DFT (PBE) run on YVSe4 (Cmc2_1), under 1.5 GPa finished: calculated electronic band gap = 0.0 eV
DFT (PBE) run on FeTeSe (Pmn21), +2% biaxial strain in the (001) plane, other dimensions held finished: calculated electronic band gap = 0.2 eV